Relaxed structures from a DFT study of the etch step (*N)(*O)2Si(OH) + H2O(g) → (*O)2Si(OH)2 + *NH (H2O breaking the Si-N back bond, with a neighbouring group of the surface as the proton's relay) on amorphous Si2N2O with 1.7 NH2, 3.4 OH and 3.4 NH per nm²

They can include metastable forms, forms that only their symmetry keeps from distorting, and reference structures, such as a clean host or a free molecule. Many lattices were held, and may come from another functional. Learned potentials proposed many of the starting structures, and made any amorphous part.

A slab (25 H, 37 N, 20 O and 35 Si atoms), relaxed in r2SCAN+rVV10 with the first 43 atoms held:
117
Lattice="10.922 0 0 0.0679 10.7905 0 0 0 25" pbc="T T F"
H 0.708 9.594 6
H 10.115 7.177 6.79
N 0.896 10.101 6.853
H 7.609 5.787 6.981
H 4.85 7.588 7.139
H 3.106 3.447 7.18
H 0.412 4.178 7.151
H 6.426 8.573 7.28
H 3.903 5.499 7.486
H 7.761 3.693 7.649
O 9.733 1.228 7.785
H 4.053 0.94 7.923
N 7.094 8.241 7.956
Si 10.594 10.637 7.956
N 2.712 3.195 8.079
Si 4.576 6.609 8.206
Si 7.427 6.565 8.23
Si 10.137 7.73 8.165
N 9.49 9.339 8.226
N 7.232 0.273 8.261
Si 1.631 9.395 8.302
H 3.095 9.39 8.338
N 7.762 3.069 8.437
Si 1.142 3.917 8.402
H 6.286 0.528 8.525
Si 8.35 1.501 8.583
N 0.922 7.84 8.628
Si 3.59 1.934 8.909
Si 7.85 9.495 8.861
N 6.018 6.035 9.082
N 8.939 6.819 9.06
N 0.775 10.541 9.269
N 3.588 7.161 9.469
O 0.424 2.97 9.571
N 1.164 5.246 9.554
Si 1.85 6.815 9.665
O 4.874 2.335 9.835
O 2.588 1.441 10.069
Si 8.107 3.356 10.133
N 8.503 1.684 10.305
N 9.365 4.446 10.44
Si 9.002 6.091 10.548
Si 0.161 4.258 10.594
Si 1.459 0.435 10.606
N 7.661 9.651 10.611
Si 6.161 5.459 10.727
N 6.686 3.824 10.951
Si 3.831 7.161 11.184
Si 7.774 0.529 11.252
Si 5.579 2.553 11.292
O 10.335 6.614 11.29
N 2.1 7.249 11.347
O 2.449 10.023 11.258
N 7.52 6.302 11.39
O 4.781 5.862 11.49
N 0.44 1.036 11.888
N 6.271 1.092 11.951
O 4.403 8.353 12.129
Si 1.803 8.775 12.064
N 0.135 9.111 12.105
N 0.435 4.03 12.316
Si 7.958 9.208 12.327
O 4.657 3.328 12.368
N 8.8 10.725 12.536
Si 10.418 7.638 12.56
Si 10.465 10.621 12.703
Si 0.845 2.425 12.845
Si 7.996 6.403 13.035
N 8.819 7.907 12.977
N 2.467 2.24 13.305
Si 5.905 0.179 13.436
N 6.627 9.333 13.416
Si 3.696 3.372 13.63
Si 3.995 8.968 13.639
Si 10.751 5.069 13.711
N 0.37 6.736 13.702
N 2.32 8.671 13.707
N 4.287 10.68 13.69
N 8.992 5.153 13.761
O 10.909 2.186 14.231
O 3.214 4.81 14.181
N 6.871 6.446 14.296
O 10.698 10.515 14.34
Si 3.221 1.09 14.376
O 6.522 0.992 14.686
Si 6.453 8.102 14.711
Si 1.377 7.684 14.764
N 4.367 2.392 14.935
N 4.78 8.223 14.942
O 6.79 3.767 15.038
Si 7.745 5.079 15.022
Si 0.319 0.944 15.24
N 0.612 4.573 15.165
H 4.242 7.503 15.42
N 2.004 0.666 15.485
Si 2.228 5.035 15.496
H 10.81 9.145 15.475
H 0.325 3.693 15.568
Si 6.399 2.295 15.677
H 3.939 2.715 15.807
N 2.35 6.704 15.794
O 0.49 8.493 15.871
O 7.353 8.527 16.008
H 2.273 10.756 16.191
H 7.927 0.934 16.453
O 7.878 1.899 16.489
H 7.775 7.783 16.458
H 9.643 1.592 16.638
N 8.365 5.41 16.575
H 9.336 5.697 16.623
O 10.531 1.175 16.662
O 2.691 4.129 16.773
H 2.146 6.948 16.76
O 5.523 2.455 17.098
H 3.566 4.232 17.161
H 8.161 4.763 17.324
H 6.109 2.301 17.846

A slab (25 H, 37 N, 20 O and 35 Si atoms), relaxed in r2SCAN+rVV10 with the first 43 atoms held:
117
Lattice="10.922 0 0 0.0679 10.7905 0 0 0 25" pbc="T T F"
H 0.708 9.594 6
H 10.115 7.177 6.79
N 0.896 10.101 6.853
H 7.609 5.787 6.981
H 4.85 7.588 7.139
H 3.106 3.447 7.18
H 0.412 4.178 7.151
H 6.426 8.573 7.28
H 3.903 5.499 7.486
H 7.761 3.693 7.649
O 9.733 1.228 7.785
H 4.053 0.94 7.923
N 7.094 8.241 7.956
Si 10.594 10.637 7.956
N 2.712 3.195 8.079
Si 4.576 6.609 8.206
Si 7.427 6.565 8.23
Si 10.137 7.73 8.165
N 9.49 9.339 8.226
N 7.232 0.273 8.261
Si 1.631 9.395 8.302
H 3.095 9.39 8.338
N 7.762 3.069 8.437
Si 1.142 3.917 8.402
H 6.286 0.528 8.525
Si 8.35 1.501 8.583
N 0.922 7.84 8.628
Si 3.59 1.934 8.909
Si 7.85 9.495 8.861
N 6.018 6.035 9.082
N 8.939 6.819 9.06
N 0.775 10.541 9.269
N 3.588 7.161 9.469
O 0.424 2.97 9.571
N 1.164 5.246 9.554
Si 1.85 6.815 9.665
O 4.874 2.335 9.835
O 2.588 1.441 10.069
Si 8.107 3.356 10.133
N 8.503 1.684 10.305
N 9.365 4.446 10.44
Si 9.002 6.091 10.548
Si 0.161 4.258 10.594
Si 1.459 0.435 10.606
N 7.661 9.65 10.611
Si 6.161 5.459 10.727
N 6.686 3.824 10.95
Si 3.831 7.16 11.184
Si 7.774 0.529 11.251
Si 5.579 2.553 11.293
O 10.335 6.615 11.29
N 2.1 7.249 11.347
O 2.449 10.022 11.258
N 7.52 6.302 11.39
O 4.781 5.861 11.491
N 0.44 1.035 11.889
N 6.271 1.092 11.95
O 4.404 8.351 12.129
Si 1.803 8.775 12.064
N 0.136 9.111 12.107
N 0.435 4.03 12.316
Si 7.958 9.207 12.326
O 4.66 3.328 12.371
N 8.8 10.725 12.535
Si 10.418 7.638 12.561
Si 10.464 10.622 12.705
Si 0.846 2.425 12.844
Si 7.996 6.403 13.034
N 8.819 7.907 12.977
N 2.468 2.241 13.303
Si 5.904 0.177 13.434
N 6.626 9.331 13.413
Si 3.697 3.372 13.633
Si 3.996 8.966 13.638
Si 10.753 5.07 13.71
N 0.371 6.736 13.702
N 2.322 8.67 13.707
N 4.287 10.679 13.686
N 8.994 5.154 13.76
O 10.912 2.187 14.232
O 3.214 4.809 14.184
N 6.87 6.443 14.294
O 10.694 10.518 14.343
Si 3.221 1.088 14.373
O 6.523 0.99 14.684
Si 6.454 8.101 14.71
Si 1.377 7.684 14.764
N 4.364 2.389 14.936
N 4.781 8.222 14.942
O 6.796 3.762 15.029
Si 7.747 5.076 15.019
Si 0.32 0.945 15.242
N 0.611 4.574 15.166
H 4.243 7.504 15.421
N 2.005 0.661 15.48
Si 2.228 5.035 15.499
H 10.81 9.146 15.473
H 0.327 3.69 15.564
Si 6.41 2.292 15.675
H 3.941 2.709 15.811
N 2.35 6.704 15.795
O 0.492 8.497 15.87
O 7.355 8.524 16.007
H 2.272 10.742 16.178
H 7.946 0.924 16.405
H 7.791 7.78 16.446
O 7.887 1.887 16.48
H 9.652 1.595 16.65
N 8.366 5.405 16.573
H 9.346 5.66 16.628
O 10.541 1.181 16.666
O 2.69 4.13 16.776
H 2.143 6.948 16.76
O 5.539 2.464 17.097
H 3.565 4.238 17.164
H 8.132 4.777 17.329
H 6.125 2.295 17.842

A slab (25 H, 37 N, 20 O and 35 Si atoms), relaxed in r2SCAN+rVV10 with the first 43 atoms held:
117
Lattice="10.922 0 0 0.0679 10.7905 0 0 0 25" pbc="T T F"
H 0.708 9.594 6
H 10.115 7.177 6.79
N 0.896 10.101 6.853
H 7.609 5.787 6.981
H 4.85 7.588 7.139
H 3.106 3.447 7.18
H 0.412 4.178 7.151
H 6.426 8.573 7.28
H 3.903 5.499 7.486
H 7.761 3.693 7.649
O 9.733 1.228 7.785
H 4.053 0.94 7.923
N 7.094 8.241 7.956
Si 10.594 10.637 7.956
N 2.712 3.195 8.079
Si 4.576 6.609 8.206
Si 7.427 6.565 8.23
Si 10.137 7.73 8.165
N 9.49 9.339 8.226
N 7.232 0.273 8.261
Si 1.631 9.395 8.302
H 3.095 9.39 8.338
N 7.762 3.069 8.437
Si 1.142 3.917 8.402
H 6.286 0.528 8.525
Si 8.35 1.501 8.583
N 0.922 7.84 8.628
Si 3.59 1.934 8.909
Si 7.85 9.495 8.861
N 6.018 6.035 9.082
N 8.939 6.819 9.06
N 0.775 10.541 9.269
N 3.588 7.161 9.469
O 0.424 2.97 9.571
N 1.164 5.246 9.554
Si 1.85 6.815 9.665
O 4.874 2.335 9.835
O 2.588 1.441 10.069
Si 8.107 3.356 10.133
N 8.503 1.684 10.305
N 9.365 4.446 10.44
Si 9.002 6.091 10.548
Si 0.161 4.258 10.594
Si 1.457 0.441 10.608
N 7.654 9.653 10.614
Si 6.161 5.463 10.727
N 6.687 3.826 10.955
Si 3.833 7.176 11.19
Si 7.765 0.534 11.251
Si 5.566 2.563 11.289
O 10.334 6.609 11.293
N 2.103 7.258 11.347
O 2.449 10.034 11.271
N 7.522 6.306 11.384
O 4.794 5.888 11.497
N 0.43 1.043 11.884
N 6.258 1.097 11.947
Si 1.798 8.78 12.066
N 0.127 9.108 12.072
O 4.397 8.367 12.153
O 4.602 3.362 12.303
N 0.415 4.021 12.324
Si 7.959 9.213 12.329
N 8.797 10.731 12.536
Si 10.416 7.641 12.555
Si 10.465 10.617 12.68
Si 0.831 2.418 12.87
Si 7.99 6.409 13.027
N 8.816 7.911 12.978
N 2.45 2.228 13.325
Si 5.926 0.198 13.449
N 6.636 9.345 13.436
Si 3.677 3.375 13.603
Si 10.743 5.075 13.713
N 0.361 6.743 13.7
N 2.304 8.684 13.717
Si 3.976 8.992 13.658
N 8.975 5.161 13.769
N 4.312 10.695 13.763
O 3.174 4.823 14.104
O 10.899 2.15 14.265
N 6.837 6.445 14.266
O 10.734 10.472 14.305
Si 3.245 1.141 14.427
O 6.626 1.073 14.642
Si 6.44 8.092 14.698
Si 1.369 7.675 14.776
N 4.363 2.433 14.884
O 6.772 3.758 15.003
Si 7.713 5.083 15.006
N 4.767 8.248 14.977
Si 0.334 0.88 15.235
N 0.603 4.578 15.157
Si 6.001 2.375 15.404
H 4.24 7.479 15.397
N 2.017 0.695 15.531
H 0.334 3.686 15.546
Si 2.246 5.015 15.469
H 10.787 9.107 15.506
N 2.354 6.686 15.774
O 0.485 8.472 15.894
O 7.326 8.462 16.034
H 2.23 0.071 16.302
H 7.767 7.692 16.429
H 3.385 3.424 16.509
H 4.901 9.785 16.521
N 8.303 5.424 16.566
H 9.555 0.862 16.676
O 10.513 0.961 16.666
O 2.797 4.163 16.73
H 9.3 5.578 16.657
H 2.226 6.925 16.753
O 6.163 2.193 17.004
H 6.247 9.833 17.161
O 5.393 10.294 17.188
H 5.835 1.315 17.286
H 7.95 4.896 17.352

A slab (25 H, 37 N, 20 O and 35 Si atoms), relaxed in r2SCAN+rVV10 with the first 43 atoms held:
117
Lattice="10.922 0 0 0.0679 10.7905 0 0 0 25" pbc="T T F"
H 0.708 9.594 6
H 10.115 7.177 6.79
N 0.896 10.101 6.853
H 7.609 5.787 6.981
H 4.85 7.588 7.139
H 3.106 3.447 7.18
H 0.412 4.178 7.151
H 6.426 8.573 7.28
H 3.903 5.499 7.486
H 7.761 3.693 7.649
O 9.733 1.228 7.785
H 4.053 0.94 7.923
N 7.094 8.241 7.956
Si 10.594 10.637 7.956
N 2.712 3.195 8.079
Si 4.576 6.609 8.206
Si 7.427 6.565 8.23
Si 10.137 7.73 8.165
N 9.49 9.339 8.226
N 7.232 0.273 8.261
Si 1.631 9.395 8.302
H 3.095 9.39 8.338
N 7.762 3.069 8.437
Si 1.142 3.917 8.402
H 6.286 0.528 8.525
Si 8.35 1.501 8.583
N 0.922 7.84 8.628
Si 3.59 1.934 8.909
Si 7.85 9.495 8.861
N 6.018 6.035 9.082
N 8.939 6.819 9.06
N 0.775 10.541 9.269
N 3.588 7.161 9.469
O 0.424 2.97 9.571
N 1.164 5.246 9.554
Si 1.85 6.815 9.665
O 4.874 2.335 9.835
O 2.588 1.441 10.069
Si 8.107 3.356 10.133
N 8.503 1.684 10.305
N 9.365 4.446 10.44
Si 9.002 6.091 10.548
Si 0.161 4.258 10.594
Si 1.457 0.44 10.609
N 7.657 9.656 10.61
Si 6.164 5.464 10.729
N 6.688 3.827 10.954
Si 3.831 7.168 11.189
Si 7.769 0.535 11.252
Si 5.568 2.566 11.286
O 10.334 6.611 11.291
N 2.102 7.255 11.347
O 2.45 10.03 11.27
N 7.523 6.306 11.395
O 4.793 5.881 11.495
N 0.431 1.041 11.885
N 6.262 1.102 11.95
Si 1.798 8.778 12.066
N 0.13 9.108 12.077
O 4.397 8.352 12.158
O 4.597 3.359 12.296
N 0.415 4.024 12.322
Si 7.961 9.209 12.317
N 8.797 10.728 12.537
Si 10.419 7.64 12.557
Si 10.466 10.616 12.685
Si 0.826 2.422 12.868
Si 8 6.411 13.042
N 8.82 7.915 12.978
N 2.446 2.228 13.322
Si 5.914 0.181 13.427
N 6.623 9.333 13.4
Si 3.675 3.371 13.595
Si 10.743 5.072 13.723
N 0.362 6.742 13.703
N 2.306 8.675 13.716
Si 3.974 8.987 13.652
N 4.302 10.689 13.743
N 8.979 5.164 13.781
O 3.191 4.824 14.1
O 10.885 2.15 14.255
N 6.861 6.459 14.299
O 10.727 10.473 14.314
Si 3.24 1.133 14.421
O 6.606 1.006 14.668
Si 6.452 8.103 14.692
Si 1.373 7.669 14.779
N 4.365 2.421 14.873
O 6.782 3.709 14.877
Si 7.704 5.051 15.01
N 4.773 8.263 14.989
N 0.633 4.562 15.141
Si 0.332 0.891 15.231
Si 6.007 2.363 15.355
H 4.252 7.479 15.393
N 2.011 0.698 15.523
Si 2.261 5.01 15.463
H 10.793 9.096 15.528
H 0.295 3.748 15.63
N 2.369 6.683 15.775
O 0.51 8.474 15.907
O 7.365 8.483 15.999
H 2.254 0.082 16.292
H 7.265 9.388 16.313
H 4.777 9.665 16.329
H 3.387 3.41 16.49
N 8.226 5.134 16.602
O 10.514 0.992 16.667
H 9.555 1.058 16.661
O 2.828 4.166 16.727
H 2.196 6.905 16.751
O 6.215 2.244 16.967
H 8.732 5.93 16.959
O 4.793 10.409 16.977
H 5.826 1.422 17.302
H 7.778 4.588 17.322
H 4.579 9.997 17.821

A slab (25 H, 37 N, 20 O and 35 Si atoms), relaxed in r2SCAN+rVV10 with the first 43 atoms held:
117
Lattice="10.922 0 0 0.0679 10.7905 0 0 0 25" pbc="T T F"
H 0.708 9.594 6
H 10.115 7.177 6.79
N 0.896 10.101 6.853
H 7.609 5.787 6.981
H 4.85 7.588 7.139
H 3.106 3.447 7.18
H 0.412 4.178 7.151
H 6.426 8.573 7.28
H 3.903 5.499 7.486
H 7.761 3.693 7.649
O 9.733 1.228 7.785
H 4.053 0.94 7.923
N 7.094 8.241 7.956
Si 10.594 10.637 7.956
N 2.712 3.195 8.079
Si 4.576 6.609 8.206
Si 7.427 6.565 8.23
Si 10.137 7.73 8.165
N 9.49 9.339 8.226
N 7.232 0.273 8.261
Si 1.631 9.395 8.302
H 3.095 9.39 8.338
N 7.762 3.069 8.437
Si 1.142 3.917 8.402
H 6.286 0.528 8.525
Si 8.35 1.501 8.583
N 0.922 7.84 8.628
Si 3.59 1.934 8.909
Si 7.85 9.495 8.861
N 6.018 6.035 9.082
N 8.939 6.819 9.06
N 0.775 10.541 9.269
N 3.588 7.161 9.469
O 0.424 2.97 9.571
N 1.164 5.246 9.554
Si 1.85 6.815 9.665
O 4.874 2.335 9.835
O 2.588 1.441 10.069
Si 8.107 3.356 10.133
N 8.503 1.684 10.305
N 9.365 4.446 10.44
Si 9.002 6.091 10.548
Si 0.161 4.258 10.594
Si 1.458 0.44 10.608
N 7.655 9.656 10.614
Si 6.16 5.463 10.727
N 6.686 3.827 10.956
Si 3.833 7.174 11.189
Si 7.768 0.537 11.255
Si 5.567 2.562 11.29
O 10.334 6.608 11.293
N 2.102 7.255 11.348
O 2.449 10.029 11.264
N 7.52 6.308 11.384
O 4.792 5.884 11.496
N 0.432 1.041 11.883
N 6.267 1.105 11.959
O 4.396 8.366 12.149
Si 1.798 8.779 12.064
N 0.128 9.107 12.071
O 4.602 3.351 12.312
N 0.42 4.017 12.322
Si 7.959 9.217 12.329
N 8.799 10.733 12.538
Si 10.417 7.641 12.555
Si 10.467 10.616 12.68
Si 0.831 2.412 12.874
Si 7.991 6.414 13.025
N 8.817 7.914 12.976
N 2.445 2.217 13.343
Si 5.917 0.195 13.449
N 6.634 9.348 13.43
Si 3.663 3.368 13.601
Si 10.747 5.072 13.705
N 0.363 6.74 13.697
N 2.304 8.685 13.715
Si 3.976 8.999 13.651
N 4.302 10.703 13.738
N 8.978 5.16 13.758
O 3.167 4.823 14.092
O 10.877 2.148 14.257
N 6.848 6.449 14.274
O 10.735 10.469 14.305
Si 3.241 1.127 14.467
O 6.61 1.056 14.672
Si 6.446 8.102 14.702
Si 1.37 7.677 14.773
N 4.35 2.446 14.906
O 6.767 3.753 14.972
Si 7.719 5.076 14.991
N 4.769 8.247 14.966
Si 0.315 0.884 15.24
N 0.603 4.575 15.154
Si 5.988 2.377 15.381
H 4.24 7.48 15.386
H 0.336 3.678 15.534
Si 2.244 5.019 15.459
H 10.791 9.109 15.497
N 1.988 0.727 15.555
N 2.355 6.686 15.774
O 0.473 8.461 15.889
O 7.326 8.509 16.018
H 2.258 0.187 16.372
H 3.294 3.354 16.415
H 4.695 9.733 16.369
H 7.753 7.764 16.462
H 9.516 0.778 16.647
N 8.314 5.365 16.558
H 9.298 5.594 16.638
O 10.46 0.966 16.655
O 2.829 4.157 16.707
H 2.224 6.932 16.751
O 4.441 10.555 16.828
O 6.19 2.124 16.991
H 5.199 0.169 17.121
H 8.03 4.771 17.324
H 5.708 2.701 17.589

A slab (25 H, 37 N, 20 O and 35 Si atoms), relaxed in r2SCAN+rVV10 with the first 43 atoms held:
117
Lattice="10.922 0 0 0.0679 10.7905 0 0 0 25" pbc="T T F"
H 0.708 9.594 6
H 10.115 7.177 6.79
N 0.896 10.101 6.853
H 7.609 5.787 6.981
H 4.85 7.588 7.139
H 3.106 3.447 7.18
H 0.412 4.178 7.151
H 6.426 8.573 7.28
H 3.903 5.499 7.486
H 7.761 3.693 7.649
O 9.733 1.228 7.785
H 4.053 0.94 7.923
N 7.094 8.241 7.956
Si 10.594 10.637 7.956
N 2.712 3.195 8.079
Si 4.576 6.609 8.206
Si 7.427 6.565 8.23
Si 10.137 7.73 8.165
N 9.49 9.339 8.226
N 7.232 0.273 8.261
Si 1.631 9.395 8.302
H 3.095 9.39 8.338
N 7.762 3.069 8.437
Si 1.142 3.917 8.402
H 6.286 0.528 8.525
Si 8.35 1.501 8.583
N 0.922 7.84 8.628
Si 3.59 1.934 8.909
Si 7.85 9.495 8.861
N 6.018 6.035 9.082
N 8.939 6.819 9.06
N 0.775 10.541 9.269
N 3.588 7.161 9.469
O 0.424 2.97 9.571
N 1.164 5.246 9.554
Si 1.85 6.815 9.665
O 4.874 2.335 9.835
O 2.588 1.441 10.069
Si 8.107 3.356 10.133
N 8.503 1.684 10.305
N 9.365 4.446 10.44
Si 9.002 6.091 10.548
Si 0.161 4.258 10.594
Si 1.457 0.44 10.608
N 7.652 9.656 10.612
Si 6.161 5.464 10.727
N 6.687 3.827 10.954
Si 3.833 7.175 11.19
Si 7.766 0.535 11.252
Si 5.569 2.564 11.288
O 10.336 6.604 11.294
N 2.102 7.254 11.348
O 2.448 10.034 11.27
N 7.522 6.306 11.381
O 4.792 5.885 11.495
N 0.43 1.041 11.886
N 6.265 1.105 11.96
O 4.39 8.369 12.147
Si 1.802 8.778 12.066
N 0.13 9.104 12.068
O 4.599 3.361 12.3
N 0.412 4.02 12.327
Si 7.954 9.211 12.327
N 8.797 10.729 12.535
Si 10.415 7.64 12.554
Si 10.464 10.61 12.675
Si 0.825 2.418 12.87
Si 7.986 6.408 13.026
N 8.815 7.91 12.972
N 2.447 2.237 13.326
Si 5.922 0.181 13.446
N 6.63 9.341 13.424
Si 3.671 3.383 13.594
Si 10.735 5.079 13.715
N 0.359 6.746 13.707
N 2.306 8.684 13.718
Si 3.983 8.981 13.664
N 4.308 10.693 13.749
N 8.975 5.164 13.772
O 3.168 4.832 14.093
N 6.823 6.441 14.25
O 10.905 2.143 14.273
O 10.726 10.461 14.3
Si 3.244 1.134 14.407
O 6.603 1.034 14.678
Si 6.444 8.093 14.71
Si 1.368 7.682 14.776
N 4.36 2.44 14.884
O 6.798 3.741 14.922
Si 7.701 5.102 15.006
N 4.775 8.235 14.964
Si 0.337 0.862 15.228
N 0.604 4.572 15.157
Si 6.011 2.391 15.35
H 4.252 7.494 15.428
N 2.023 0.678 15.515
H 0.342 3.67 15.527
Si 2.24 5.028 15.453
H 10.758 9.078 15.532
N 2.346 6.689 15.784
O 0.5 8.482 15.907
O 7.378 8.467 15.994
H 2.292 10.74 16.194
H 3.333 3.382 16.423
H 7.841 7.696 16.364
N 8.308 5.483 16.541
H 9.573 0.749 16.672
O 10.518 0.93 16.664
O 2.845 4.176 16.707
H 9.301 5.411 16.715
H 2.179 6.922 16.758
O 6.207 2.28 16.978
H 6.101 1.409 17.369
H 7.739 5.309 17.358
H 4.62 5.022 17.462
O 5.578 4.984 17.592
H 5.752 4.033 17.667

A slab (25 H, 37 N, 20 O and 35 Si atoms), relaxed in r2SCAN+rVV10 with the first 43 atoms held:
117
Lattice="10.922 0 0 0.0679 10.7905 0 0 0 25" pbc="T T F"
H 0.708 9.594 6
H 10.115 7.177 6.79
N 0.896 10.101 6.853
H 7.609 5.787 6.981
H 4.85 7.588 7.139
H 3.106 3.447 7.18
H 0.412 4.178 7.151
H 6.426 8.573 7.28
H 3.903 5.499 7.486
H 7.761 3.693 7.649
O 9.733 1.228 7.785
H 4.053 0.94 7.923
N 7.094 8.241 7.956
Si 10.594 10.637 7.956
N 2.712 3.195 8.079
Si 4.576 6.609 8.206
Si 7.427 6.565 8.23
Si 10.137 7.73 8.165
N 9.49 9.339 8.226
N 7.232 0.273 8.261
Si 1.631 9.395 8.302
H 3.095 9.39 8.338
N 7.762 3.069 8.437
Si 1.142 3.917 8.402
H 6.286 0.528 8.525
Si 8.35 1.501 8.583
N 0.922 7.84 8.628
Si 3.59 1.934 8.909
Si 7.85 9.495 8.861
N 6.018 6.035 9.082
N 8.939 6.819 9.06
N 0.775 10.541 9.269
N 3.588 7.161 9.469
O 0.424 2.97 9.571
N 1.164 5.246 9.554
Si 1.85 6.815 9.665
O 4.874 2.335 9.835
O 2.588 1.441 10.069
Si 8.107 3.356 10.133
N 8.503 1.684 10.305
N 9.365 4.446 10.44
Si 9.002 6.091 10.548
Si 0.161 4.258 10.594
Si 1.46 0.438 10.61
N 7.657 9.649 10.603
Si 6.163 5.462 10.729
N 6.685 3.827 10.952
Si 7.763 0.53 11.235
Si 3.834 7.158 11.187
Si 5.563 2.569 11.3
O 10.34 6.604 11.285
N 2.104 7.25 11.345
O 2.46 10.032 11.265
N 7.523 6.311 11.392
O 4.785 5.861 11.491
N 0.425 1.028 11.892
N 6.266 1.099 11.93
O 4.412 8.346 12.138
Si 1.817 8.777 12.062
N 0.147 9.104 12.071
N 0.403 3.999 12.332
Si 7.964 9.21 12.307
O 4.654 3.328 12.394
Si 10.438 7.635 12.546
N 8.796 10.733 12.519
Si 10.459 10.6 12.673
Si 0.848 2.4 12.874
Si 8.009 6.427 13.031
N 8.84 7.925 12.969
N 2.469 2.186 13.267
Si 5.928 0.199 13.415
N 6.638 9.35 13.393
Si 4.007 8.966 13.649
Si 3.669 3.347 13.657
Si 10.745 5.075 13.716
N 0.385 6.733 13.686
N 2.332 8.663 13.706
N 4.336 10.673 13.722
N 8.988 5.183 13.779
O 3.16 4.807 14.121
O 0.033 2.088 14.307
N 6.887 6.513 14.295
O 10.646 10.441 14.316
Si 3.218 1.064 14.382
O 6.65 1.052 14.606
Si 6.451 8.154 14.707
Si 1.396 7.656 14.762
O 6.836 3.78 14.891
H 9.338 2.331 14.976
N 4.138 2.385 14.989
Si 7.716 5.161 15.038
N 4.784 8.23 14.969
N 0.613 4.553 15.138
Si 0.378 0.773 15.258
N 2.033 0.469 15.428
H 4.274 7.455 15.392
H 10.843 9.124 15.426
Si 7.14 2.3 15.484
Si 2.236 5.008 15.487
O 8.741 2.248 15.746
H 4.82 2.45 15.726
H 0.243 3.792 15.686
N 2.362 6.677 15.781
O 0.501 8.476 15.859
H 8.211 8.909 15.853
O 7.304 8.636 16.023
H 2.311 10.479 16.041
H 3.118 3.327 16.578
N 8.119 5.388 16.648
O 10.682 0.829 16.742
H 9.793 1.222 16.762
O 2.753 4.198 16.792
H 2.226 6.928 16.756
O 6.418 2.243 16.95
H 8.515 6.25 16.989
H 8.155 4.639 17.321
H 6.341 1.377 17.361

A slab (25 H, 37 N, 20 O and 35 Si atoms), relaxed in r2SCAN+rVV10 with the first 43 atoms held:
117
Lattice="10.922 0 0 0.0679 10.7905 0 0 0 25" pbc="T T F"
H 0.708 9.594 6
H 10.115 7.177 6.79
N 0.896 10.101 6.853
H 7.609 5.787 6.981
H 4.85 7.588 7.139
H 3.106 3.447 7.18
H 0.412 4.178 7.151
H 6.426 8.573 7.28
H 3.903 5.499 7.486
H 7.761 3.693 7.649
O 9.733 1.228 7.785
H 4.053 0.94 7.923
N 7.094 8.241 7.956
Si 10.594 10.637 7.956
N 2.712 3.195 8.079
Si 4.576 6.609 8.206
Si 7.427 6.565 8.23
Si 10.137 7.73 8.165
N 9.49 9.339 8.226
N 7.232 0.273 8.261
Si 1.631 9.395 8.302
H 3.095 9.39 8.338
N 7.762 3.069 8.437
Si 1.142 3.917 8.402
H 6.286 0.528 8.525
Si 8.35 1.501 8.583
N 0.922 7.84 8.628
Si 3.59 1.934 8.909
Si 7.85 9.495 8.861
N 6.018 6.035 9.082
N 8.939 6.819 9.06
N 0.775 10.541 9.269
N 3.588 7.161 9.469
O 0.424 2.97 9.571
N 1.164 5.246 9.554
Si 1.85 6.815 9.665
O 4.874 2.335 9.835
O 2.588 1.441 10.069
Si 8.107 3.356 10.133
N 8.503 1.684 10.305
N 9.365 4.446 10.44
Si 9.002 6.091 10.548
Si 0.161 4.258 10.594
Si 1.46 0.439 10.608
N 7.654 9.65 10.609
Si 6.159 5.458 10.725
N 6.684 3.825 10.953
Si 7.762 0.53 11.234
Si 3.836 7.162 11.187
Si 5.563 2.565 11.302
O 10.341 6.594 11.291
N 2.106 7.25 11.347
O 2.459 10.033 11.262
N 7.518 6.306 11.382
O 4.783 5.862 11.49
N 0.425 1.031 11.886
N 6.267 1.098 11.932
N 0.14 9.102 12.047
O 4.416 8.355 12.132
Si 1.811 8.778 12.057
N 0.406 3.998 12.335
Si 7.96 9.223 12.326
O 4.663 3.325 12.405
Si 10.428 7.642 12.541
N 8.797 10.742 12.521
Si 10.46 10.599 12.664
Si 0.848 2.393 12.876
Si 7.993 6.43 13.017
N 8.829 7.922 12.954
N 2.469 2.188 13.272
Si 5.934 0.216 13.431
N 6.649 9.368 13.434
Si 4.007 8.978 13.642
Si 3.667 3.351 13.66
Si 10.755 5.086 13.703
N 0.374 6.75 13.692
N 2.327 8.678 13.7
N 4.34 10.686 13.726
N 8.994 5.189 13.764
O 3.152 4.811 14.114
O 0.046 2.079 14.318
N 6.866 6.491 14.276
O 10.672 10.424 14.291
Si 3.217 1.069 14.391
O 6.636 1.115 14.601
Si 6.455 8.138 14.721
Si 1.387 7.681 14.762
H 9.345 2.308 14.966
N 4.123 2.398 15.007
O 6.826 3.834 15.015
Si 7.763 5.181 15.027
N 4.782 8.237 14.955
N 0.591 4.581 15.155
Si 0.38 0.741 15.254
N 2.039 0.463 15.436
H 4.262 7.48 15.396
Si 7.154 2.32 15.525
Si 2.231 5.026 15.48
H 10.721 9.025 15.549
H 0.316 3.702 15.568
O 8.756 2.254 15.744
H 4.83 2.442 15.72
N 2.359 6.694 15.773
O 0.51 8.47 15.896
O 7.354 8.537 16.025
H 2.325 10.476 16.047
H 7.803 7.784 16.439
H 3.144 3.349 16.537
N 8.368 5.561 16.574
H 9.375 5.657 16.647
O 10.678 0.792 16.735
H 2.215 6.938 16.749
H 9.782 1.166 16.753
O 2.752 4.204 16.776
O 6.439 2.212 16.99
H 6.379 1.333 17.375
H 8.005 5.077 17.385
